Calculated properties

Calculations on a F-for-O substitution in YB$_3$O$_6$ (space group Ibam) (8j site at (0.07, 0.16, 0)) with HSE06 yield a transition level above valence band (+1/-1) of 4.65 eV and a transition level below conduction band (+1/-1) of 2.27 eV. Calculations on a random substitutional alloy of Cu$_2$Cd$_{0.667}$Zn$_{0.333}$GeSe$_4$ (space group I$\bar{4}$2m) with HSE06 yield a theoretical band gap of 0.84 eV.